Formula & System & Functional & Remark & log10(k/s⁻¹) from the adsorbed state at 250 °C \\
\hline
amorphous Si$_3$N$_4$ with 4.3 × 10¹⁴ F/cm² and 4.3 × 10¹⁴ NH/cm² & reaction F* + aniline → NHPh* + HF, 1.16 nm² cell, gas at 10 Pa & transition-state theory on rev-vdW-DF2//r²SCAN+rVV10 & this method missed its lab check on sticking probabilities; its edge-sharing tetrahedra may be unusually reactive; one patch of a glass that a learned potential made; the slab has a lower form; with estimated vibrations & -1.2 \\
bare Ru(0001) & reaction [C4H7O]* + Hf(OtBu)4 → OtBu* + [C4H7O]Hf(OtBu)3* (Hf(OtBu)4 = tetrakis(tert-butoxo)hafnium) at a full inhibitor layer of butanal (bound by butanal → C4H7O* + ½ H2; 3.8 per nm²), 1.57 nm² cell, gas at 10 Pa & transition-state theory on optB88-vdW//r²SCAN+rVV10 & not checked against measurements; from a constrained structure, not a true saddle; with estimated vibrations & -21.3 \\
clean (110) surface of tungsten & reaction [C2H6N]* + Hf(NEtMe)4 → NEtMe* + [C2H6N]Hf(NEtMe)3 (Hf(NEtMe)4 = tetrakis(ethylmethylamido)hafnium) at a full inhibitor layer of bis(dimethylamino)dimethylsilane (bound by SiMe2(NMe2)2 → SiC4H12N* + C2H6N*; 1.3 per nm²), 1.48 nm² cell, gas at 10 Pa & transition-state theory on rev-vdW-DF2//r²SCAN+rVV10 & not checked against measurements; from a constrained structure, not a true saddle; with estimated vibrations & -22.2 \\
amorphous SiO2 with 4.1 OH per nm² & reaction O-H* + Ru(cymene)(chd) → O-Ru(chd)(cymene·H)* (Ru(cymene)(chd) = (1,3-cyclohexadiene)(p-cymene)ruthenium), 1.45 nm² cell, gas at 10 Pa & transition-state theory on rev-vdW-DF2//r²SCAN+rVV10 & this method missed its lab check on sticking probabilities; a lower path may exist; one patch of a glass that a learned potential made; the adsorbed and transition states count from slightly different forms of the surface; the reference surface relaxed to a lower form; the slab has a lower form; with estimated vibrations & 0.5 \\